Ta3WMo2 in Amm2, V_Ta^× center (next to 4 Mo, 8 Ta and 2 W), relative to the pure elements, supercell of 24 atoms; r²SCAN; defect formation enthalpy ΔHf 3.63 eV
AlB2-type titanium diboride(11-20) surface, t_film = 7.5 Å; GGA-PBEsol; electronic density of states near the Fermi level (within about 0.2 eV) 0.447 states/eV per atom
CsAgF3 perovskite in I4/mcm; TPSS; electronic density of states near the Fermi level (within about 0.4 eV) 0.247 states/eV per atom
ZnAuGe2 in Pmn21; revPBE; electronic density of states near the Fermi level (within about 0.2 eV) 0.408 states/eV per atom
Hf2TiSnO8 in Cm; RPBE; mixing enthalpy with respect to C2/m HfTiO4 and C2/m HfSnO4 12.32 meV/atom
NbWS2Te2, free-standing 2D crystal; GGA-PBEsol; work function Φ 5.56 eV
wurtzite AlN in P63mc; PET-OMAD-S (machine-learned potential); E_form -1.49 eV atom⁻¹ [measured: formation enthalpy = -318 kJ/mol (298.15 K)]
TiP-type zirconium monoarsenide, V_As^× center (site 2 of 2), 32-atom supercell, As-rich conditions; LDA (remark: doubtful: it includes the strain energy of another functional's geometry); defect formation enthalpy ΔHf 4.04 eV
MgZnO2 in P4/mmm; MACE-MPA-0 (machine-learned potential); bulk modulus K 165 GPa
Li4C2PN3(110) surface in Amm2, t_film = 8.0 Å; HSE06@PBE; calculated lowest direct band-gap energy E_dir 3.968 eV
niobium metal(111) surface in Im-3m, t_film = 9.4 Å; optB88-vdW; work function Φ 4.06 eV [measured: work function = 4.36 eV (bcc, single crystal, (111) face)]
In2SeS in R3m, free-standing 2D crystal, 4-layer; r²SCAN+D3(BJ) (remark: doubtful); electron affinity 4.51 eV
antimony(III) sulfide in C2/m, Bi_S center (3-fold site), 1-in-18 replacement; LDA; ΔE_sub 1.21 eV
Sc2Ga3AlN6 in Cm; MACE-MPA-0 (machine-learned potential); bulk modulus K 138 GPa
MgTaNbO6(100) surface in P-421m, t_film = 9.5 Å; PET-OMAD-S (machine-learned potential); γ_surf 1.09 J/m²
HfTiCSi(100) surface in Pmn21, t_film = 4.6 Å; GGA-PBEsol; γ_surf 2.35 J/m²
Ga2Te2S in Cc; GGA-PBE (remark: doubtful); average high-frequency dielectric constant 8.968; orientationally averaged refractive index in the long-wavelength limit 2.995
W2CoIr3 in R-3m; rVV10 (remark: not the ground state); electronic density of states near the Fermi level (within about 0.4 eV) 1.205 states/eV per atom
Na2NiO2 in C2/m, Cu_Ni center, 1-in-7 replacement; GGA-PBEsol (remark: doubtful: it relaxed to a cell whose proportions differ from the given one's by over 8%); calculated maximum gap around the Fermi energy 0.339 eV; calculated E_LUMO − E_HOMO 0.281 eV
K2ICl in P4/mmm; GGA-PBEsol; average high-frequency dielectric constant 2.646; orientationally averaged refractive index in the long-wavelength limit 1.627; linear birefringence (e-ray index minus o-ray index) -0.013
InGa3SeS3 in P3m1, V_Se^× center, 32-atom host supercell; PBE+D3(BJ); average outward displacement of the defect's nearest neighbors -0.214 angstrom; maximum atomic displacement in the host lattice 0.222 angstrom
WPSb(010) surface in Cmc21, t_film = 12.1 Å; GGA-PBEsol; γ_surf 1.22 J/m²
C15 ScAl2 in Fd-3m, Hf_Sc center, 12.5% Hf-doped; r²SCAN+D3(BJ); electronic density of states near the Fermi level (within about 0.4 eV) 0.458 states/eV per atom
B1 calcium selenide(001) surface, t_film = 8.9 Å; RPBE; calculated bandgap 2.52 eV [measured: bulk CaSe (NaCl type, Fm-3m): band gap = 3.85 eV (single crystal, 2 K, indirect, X conduction band to Γ valence band)]
ZrGe2Si3O12 in P1; rVV10 (remark: doubtful: it includes the strain energy of another functional's geometry); E_form -2.53 eV atom⁻¹
příbramite (copper antimony diselenide) in Pnma, (010) surface, t_film = 10.1 Å; HSE; electron affinity 4.44 eV [measured: CuSbSe2 (Pnma): electron affinity = 3.84 eV (hydrazine solution-processed film, from valence band edge plus gap)]
CuPt-ordered GaInAs2(11-20) surface, t_film = 4.2 Å; r²SCAN; ionization energy 5.43 eV
MnP-type PdGe in Pnma, (010) surface, 3.6 Å film; GGA-PBE; work function Φ 4.74 eV
BiSb5Te9 in Cm, sheet, 1 layer; r²SCAN+D3(BJ); electron affinity 4.19 eV
thallium tetrafluoroaluminate in P4/mmm, O_F center (1-fold site), 6.25% O-doped; GGA-PBEsol; unit-cell parameter a 3.637 angstrom; c lattice constant 6.317 angstrom; average nearest-neighbor distance at the doped site 1.878 angstrom; atomic volume change ΔΩ/Ω0 -0.887 %
MoN in P63/mmc, (11-20) surface, 7.1 Å film; SevenNet-l3i5 (machine-learned potential); γ_surf 2.14 J/m²
tetragonal tungsten monoboride(110) surface, t_film = 6.6 Å; vdW-DF (remark: doubtful: it includes the strain energy of another functional's geometry); γ_surf 1.96 J/m²